Relaxed structures from a DFT study of these cases:
- MoO2Cl2 adsorbed on a full inhibitor layer of 3-hexyne (bound by hexyne + H* → C6H11*; 2.7 per nm²) on amorphous WO3 with 4.1 OH per nm² (a model of tungsten's native oxide)
- the reaction O-H* + MoO2Cl2 → O-MoO2Cl* + HCl at a full inhibitor layer of 3-hexyne (bound by hexyne + H* → C6H11*; 2.7 per nm²) on amorphous WO3 with 4.1 OH per nm² (a model of tungsten's native oxide)
- the reaction O-[C6H11]* + MoO2Cl2 → O-MoOCl2(O[C6H11])* at a full inhibitor layer of 3-hexyne (bound by hexyne + H* → C6H11*; 2.7 per nm²) on amorphous WO3 with 4.1 OH per nm² (a model of tungsten's native oxide)
- MoO2Cl2 adsorbed on a full inhibitor layer of 3-hexyne (bound by hexyne + H* → C6H11*; 2.7 per nm²), less one molecule per cell, on amorphous WO3 with 4.1 OH per nm² (a model of tungsten's native oxide)
- the reaction O-H* + MoO2Cl2 → O-MoO2Cl* + HCl at a full inhibitor layer of 3-hexyne (bound by hexyne + H* → C6H11*; 2.7 per nm²), less one molecule per cell, on amorphous WO3 with 4.1 OH per nm² (a model of tungsten's native oxide)
- the reaction O-[C6H11]* + MoO2Cl2 → O-MoOCl2(O[C6H11])* at a full inhibitor layer of 3-hexyne (bound by hexyne + H* → C6H11*; 2.7 per nm²), less one molecule per cell, on amorphous WO3 with 4.1 OH per nm² (a model of tungsten's native oxide)

They can include metastable forms and reference structures, such as a clean host or a free molecule. Learned potentials proposed many of the starting structures, and made any amorphous part.

A slab (C18H36O75W24), relaxed in r2SCAN+rVV10 with the first 41 atoms held:
153
Lattice="13 0 0 -6.5 11.2583 0 0 0 30" pbc="T T F"
O 9.265 6.312 6
O 4.03 7.802 6.834
O 5.083 1.396 6.901
O 6.802 7.093 6.995
W 8.525 6.497 7.505
O 9.619 2.319 7.848
W 5.19 7.299 7.954
O -4.59 11.031 8.09
O 8.461 4.839 8.161
O -3.351 7.589 8.39
W 5.209 1.922 8.495
O -0.436 8.037 8.541
O 4.078 3.421 8.591
O 6.772 2.964 8.651
O 0 2.267 8.779
O 4.562 5.848 8.786
O 1.914 5.646 9.039
W 8.707 3.062 9.056
O 5.324 8.605 9.173
O 6.236 0.538 9.312
O -2.498 9.727 9.434
O 3.776 1.086 9.534
O 7.17 6.813 9.628
W -1.751 8.041 9.59
W 3.143 4.679 9.686
W -3.952 10.958 9.659
O -5.116 9.355 10.006
O -2.032 6.262 10.066
O 8.383 1.628 10.191
O 9.856 3.882 10.182
O 2.038 3.284 10.321
W 0.402 2.379 10.408
O 1.269 0.734 10.642
W 6.707 8.163 10.662
O -0.513 4.042 10.75
W 7.045 0.512 11.014
O 11.819 1.503 11.228
O 2.555 7.682 11.188
O 1.342 10.29 11.179
O 3.686 5.254 11.291
O -0.996 8.367 11.286
O 5.678 9.835 11.3
W -1.939 4.942 11.437
O 5.257 7.314 11.63
O 5.385 0.165 11.751
O -3.482 10.363 11.772
O 9.232 5.729 11.96
O 7.745 7.894 12.189
W 5.117 11.234 12.205
O -1.009 6.099 12.425
W 3.57 7.031 12.38
O 7.285 1.645 12.544
O 3.222 1.643 12.602
O 3.46 10.993 12.71
O 0.599 2.686 12.783
O 10.582 3.744 12.799
W 3.886 0.12 12.94
W -0.697 8.194 13.169
W 8.775 6.786 13.329
O -2.707 7.715 13.326
O 1.024 8.798 13.291
O 2.251 6.087 13.491
O 3.599 8.471 13.568
O -1.356 9.702 13.749
O 6.112 11.221 13.655
O 4.58 5.832 13.975
O 7.224 5.913 13.979
O 5.316 0.986 14.177
O 2.609 3.553 14.338
O 7.944 0.03 14.438
W 6.863 1.841 14.393
O 6.185 3.514 14.388
W 2.402 9.786 14.392
W 0.767 3.175 14.452
O 9.675 5.458 14.528
O -3.7 10.868 14.518
O 8.697 2.827 14.641
O -0.746 4.198 14.644
W 10.24 3.718 14.703
H -0.682 6.196 14.67
O -0.483 7.15 14.715
O 11.05 1.863 14.78
O 8.27 8.127 14.879
W 3.085 5.287 15.012
O 3.978 10.518 15.311
W 6.177 5.266 15.387
O 0.545 1.718 15.453
W -4.609 9.74 15.619
W 11.833 0.469 15.661
O 1.846 8.99 15.813
O 1.335 4.609 15.924
O 4.452 4.609 16.072
O 2.798 6.694 16.148
H 2.264 7.534 16.089
O 6.749 10.401 16.055
O 6.881 1.555 16.248
O 5.885 6.922 16.217
H -1.693 10.998 16.214
H 4.165 2.142 16.255
H 0.672 5.191 16.326
O 10.514 3.945 16.547
O 7.305 4.694 16.525
H -2.194 6.46 16.48
H 4.356 8.655 16.995
O -3.695 9.586 17.046
C 4.993 0.323 17.12
C 6.447 0.657 17.182
H 3.021 1.204 17.214
C 4.062 1.531 17.151
C -1.567 5.994 17.234
O 11.562 0.874 17.29
H -0.213 7.608 17.34
C -1.652 4.661 17.373
C 6.129 7.589 17.384
H 8.065 6.823 17.523
H 2.771 10.791 17.587
H 9.04 1.265 17.672
H -0.516 2.952 17.894
C 4.959 8.393 17.866
H 4.269 2.167 18.014
C -0.702 6.916 18.035
C 7.318 7.461 17.99
H -1.719 10.915 17.957
C 7.296 0.114 18.062
C 8.763 0.323 18.154
H 5.311 9.331 18.304
C -0.97 3.812 18.392
H 0.094 6.366 18.546
H 3.801 6.66 18.473
H -2.274 8.314 18.559
H 0.353 10.668 18.761
H -0.167 4.383 18.859
C 4.107 7.625 18.879
H 10.211 2.801 18.984
C -1.495 7.735 19.057
H 3.205 8.191 19.124
H -4.435 8.65 19.225
C 7.667 8.033 19.321
C 11.044 3.323 19.453
C 9.261 0.273 19.596
H 10.347 0.359 19.633
H -0.839 8.431 19.584
H 6.871 8.685 19.687
H -1.968 7.085 19.795
H 4.662 7.449 19.802
H -2.355 4.163 20.025
H 8.708 6.238 19.964
H -1.47 2.632 20.142
H 2.479 10.585 20.065
H 8.83 1.079 20.194
C 7.935 6.915 20.335
H 7.036 6.321 20.509
H 8.27 7.326 21.289

A slab (C18Cl2H36MoO77W24), relaxed in r2SCAN+rVV10 with the first 41 atoms held:
158
Lattice="13 0 0 -6.5 11.2583 0 0 0 27.5" pbc="T T F"
O 9.265 6.312 6
O 4.03 7.802 6.834
O 5.083 1.396 6.901
O 6.802 7.093 6.995
W 8.525 6.497 7.505
O 9.619 2.319 7.848
W 5.19 7.299 7.954
O -4.59 11.031 8.09
O 8.461 4.839 8.161
O -3.351 7.589 8.39
W 5.209 1.922 8.495
O -0.436 8.037 8.541
O 4.078 3.421 8.591
O 6.772 2.964 8.651
O 0 2.267 8.779
O 4.562 5.848 8.786
O 1.914 5.646 9.039
W 8.707 3.062 9.056
O 5.324 8.605 9.173
O 6.236 0.538 9.312
O -2.498 9.727 9.434
O 3.776 1.086 9.534
O 7.17 6.813 9.628
W -1.751 8.041 9.59
W 3.143 4.679 9.686
W -3.952 10.958 9.659
O -5.116 9.355 10.006
O -2.032 6.262 10.066
O 8.383 1.628 10.191
O 9.856 3.882 10.182
O 2.038 3.284 10.321
W 0.402 2.379 10.407
O 1.269 0.734 10.642
W 6.707 8.163 10.662
O -0.513 4.042 10.75
W 7.045 0.512 11.014
O 11.819 1.503 11.228
O 2.555 7.682 11.188
O 1.342 10.29 11.179
O 3.686 5.254 11.291
O -0.996 8.367 11.286
O 5.671 9.831 11.292
W -1.94 4.941 11.434
O 5.256 7.305 11.632
O 5.381 0.144 11.751
O -3.496 10.372 11.772
O 9.227 5.724 11.977
O 7.714 7.857 12.211
W 5.112 11.23 12.201
O -1.013 6.104 12.423
W 3.573 7.041 12.374
O 7.28 1.643 12.522
O 3.255 1.655 12.615
O 3.455 10.976 12.713
O 0.589 2.608 12.768
O 10.597 3.736 12.779
W 3.89 0.116 12.94
W -0.692 8.189 13.166
O -2.717 7.722 13.301
O 1.028 8.802 13.292
W 8.787 6.779 13.353
O 2.25 6.112 13.482
O 3.593 8.461 13.577
O 6.106 11.194 13.646
O -1.364 9.686 13.745
O 4.556 5.814 14.041
O 7.265 5.832 14.065
O 5.306 0.93 14.236
O 6.083 3.489 14.322
O 2.539 3.595 14.298
O 7.957 0.063 14.428
W 6.823 1.829 14.397
W 0.741 3.118 14.431
W 2.395 9.81 14.384
O 9.729 5.475 14.535
O -3.716 10.866 14.502
O 8.68 2.904 14.552
O -0.721 4.191 14.592
W 10.247 3.708 14.682
H -0.689 6.194 14.672
O -0.498 7.15 14.717
O 11.042 1.843 14.765
O 8.282 8.124 14.898
W 2.911 5.318 15.07
W 6.007 5.23 15.284
O 3.979 10.493 15.303
O 0.53 1.671 15.459
W -4.596 9.749 15.628
W 11.828 0.449 15.666
O 1.803 9.058 15.82
O 1.29 4.519 16.001
O 4.264 4.716 16.107
H 2.073 7.62 16.08
O 6.743 10.372 16.069
O 7.027 1.763 16.196
O 2.556 6.74 16.154
O 6.024 6.813 16.248
H 0.614 5.068 16.432
O 10.56 3.898 16.515
H -2.235 6.34 16.485
O 6.74 4.326 16.644
O -3.67 9.603 17.048
H 4.474 8.489 17.064
O 11.506 0.841 17.286
C -1.6 5.932 17.267
Cl 4.42 2.206 17.421
C -1.615 4.593 17.378
H -0.198 7.511 17.387
C 6.209 7.37 17.48
H -0.436 2.881 17.727
H 8.086 6.481 17.692
Mo 6.805 2.712 17.95
C 5.022 8.152 17.947
H 3.134 10.124 18.002
O 8.435 3.084 18.12
C -0.894 6.991 18.06
C 7.335 7.115 18.159
H 9.134 0.514 18.33
C -0.852 3.706 18.31
H -1.656 7.749 18.27
H 3.864 6.358 18.356
H -1.796 10.748 18.384
H 5.356 9.045 18.482
H -0.004 4.261 18.705
O 6.849 1.097 18.827
C 4.117 7.3 18.843
C 2.667 10.768 18.754
C 1.294 10.272 19.02
H 10.505 2.519 19.079
H 3.187 7.829 19.063
C 0.188 11.047 19.052
H 0.76 6.106 19.19
H 1.153 9.21 19.189
H -3.522 8.559 19.266
C -1.214 10.599 19.299
C -0.187 6.622 19.359
C -1.683 3.135 19.457
H -1.19 9.527 19.502
C 7.579 7.561 19.563
Cl 6.022 4.062 19.65
H -3.384 6.846 19.689
H 4.613 7.066 19.785
H 7.014 8.474 19.776
H 4.545 11.118 19.769
H 0.04 7.527 19.926
C -3.944 7.765 19.882
H -0.811 5.993 19.996
C 3.538 10.78 20.017
H -1.051 2.518 20.099
H -2.118 3.934 20.061
H 4.574 1.161 20.234
H 7.175 6.792 20.234
C 4.619 0.093 20.449
H 3.603 9.788 20.467
H -2.902 10.994 20.586
H 9.621 0.203 20.761
H -3.805 8.03 20.931
H -1.337 11.207 21.385

A slab (C18Cl2H36MoO77W24), relaxed in r2SCAN+rVV10 with the first 41 atoms held:
158
Lattice="13 0 0 -6.5 11.2583 0 0 0 27.5" pbc="T T F"
O 9.265 6.312 6
O 4.03 7.802 6.834
O 5.083 1.396 6.901
O 6.802 7.093 6.995
W 8.525 6.497 7.505
O 9.619 2.319 7.848
W 5.19 7.299 7.954
O -4.59 11.031 8.09
O 8.461 4.839 8.161
O -3.351 7.589 8.39
W 5.209 1.922 8.495
O -0.436 8.037 8.541
O 4.078 3.421 8.591
O 6.772 2.964 8.651
O 0 2.267 8.779
O 4.562 5.848 8.786
O 1.914 5.646 9.039
W 8.707 3.062 9.056
O 5.324 8.605 9.173
O 6.236 0.538 9.312
O -2.498 9.727 9.434
O 3.776 1.086 9.534
O 7.17 6.813 9.628
W -1.751 8.041 9.59
W 3.143 4.679 9.686
W -3.952 10.958 9.659
O -5.116 9.355 10.006
O -2.032 6.262 10.066
O 8.383 1.628 10.191
O 9.856 3.882 10.182
O 2.038 3.284 10.321
W 0.402 2.379 10.407
O 1.269 0.734 10.642
W 6.707 8.163 10.662
O -0.513 4.042 10.75
W 7.045 0.512 11.014
O 11.819 1.503 11.228
O 2.555 7.682 11.188
O 1.342 10.29 11.179
O 3.686 5.254 11.291
O -0.996 8.367 11.286
O 5.674 9.829 11.293
W -1.94 4.941 11.434
O 5.255 7.305 11.633
O 5.381 0.144 11.751
O -3.496 10.372 11.771
O 9.227 5.723 11.977
O 7.713 7.856 12.211
W 5.113 11.229 12.2
O -1.013 6.104 12.424
W 3.572 7.042 12.374
O 7.279 1.647 12.52
O 3.255 1.655 12.616
O 3.457 10.977 12.706
O 0.589 2.609 12.773
O 10.598 3.736 12.78
W 3.89 0.116 12.94
W -0.693 8.187 13.166
O -2.718 7.722 13.301
O 1.027 8.798 13.291
W 8.786 6.779 13.353
O 2.251 6.108 13.482
O 3.591 8.461 13.578
O -1.363 9.686 13.744
O 6.102 11.194 13.65
O 4.557 5.813 14.042
O 7.266 5.831 14.067
O 5.307 0.928 14.236
O 6.079 3.487 14.322
O 2.539 3.593 14.305
O 7.958 0.062 14.418
W 6.822 1.83 14.393
W 0.74 3.117 14.436
W 2.39 9.807 14.386
O 8.677 2.907 14.547
O 9.729 5.475 14.535
O -3.718 10.866 14.502
O -0.725 4.187 14.597
W 10.244 3.708 14.683
H -0.696 6.195 14.676
O -0.501 7.149 14.719
O 11.035 1.84 14.77
O 8.281 8.124 14.898
W 2.911 5.317 15.071
W 6.008 5.229 15.286
O 3.974 10.487 15.301
O 0.524 1.671 15.462
W -4.598 9.749 15.627
W 11.821 0.445 15.665
O 1.791 9.061 15.821
O 1.286 4.523 16.001
O 4.263 4.718 16.111
H 2.064 7.613 16.08
O 6.74 10.37 16.067
O 7.033 1.76 16.193
O 2.558 6.741 16.152
O 6.026 6.811 16.252
H 0.611 5.073 16.429
O 10.552 3.897 16.517
H -2.242 6.339 16.488
O 6.739 4.321 16.644
O -3.673 9.603 17.048
H 4.478 8.487 17.071
O 11.502 0.832 17.287
C -1.608 5.931 17.271
Cl 4.418 2.194 17.405
C -1.624 4.592 17.381
H -0.195 7.5 17.396
C 6.208 7.362 17.487
H -0.438 2.884 17.727
H 8.082 6.466 17.699
Mo 6.8 2.701 17.946
C 5.023 8.146 17.954
H 3.129 10.122 18.025
O 8.426 3.084 18.131
C -0.902 6.989 18.065
C 7.332 7.099 18.168
C -0.861 3.705 18.312
H -1.659 7.754 18.263
H 9.135 0.511 18.367
H 3.863 6.351 18.355
H -1.792 10.731 18.386
H 5.358 9.037 18.492
H -0.018 4.262 18.713
O 6.845 1.088 18.827
C 4.113 7.293 18.844
C 2.668 10.762 18.784
H 10.503 2.501 19.069
H 3.182 7.821 19.059
C 1.294 10.268 19.052
C 0.186 11.041 19.064
H 0.737 6.103 19.216
H 1.154 9.208 19.236
H -3.548 8.577 19.273
C -1.217 10.593 19.307
C -0.211 6.621 19.372
C -1.694 3.123 19.454
H -1.194 9.523 19.522
Cl 6.001 4.046 19.643
C 7.576 7.536 19.575
H -3.371 6.865 19.682
H 4.604 7.059 19.789
H 6.991 8.432 19.803
H 4.552 11.099 19.791
H 0.011 7.526 19.94
C -3.95 7.77 19.886
H -0.844 5.995 20.003
C 3.545 10.762 20.042
H -1.06 2.511 20.097
H -2.14 3.917 20.057
H 4.561 1.165 20.215
H 7.195 6.748 20.239
C 4.606 0.1 20.443
H 3.611 9.765 20.484
H -2.917 11.001 20.575
H 9.635 0.179 20.795
H -3.809 8.028 20.937
H -1.358 11.224 21.384
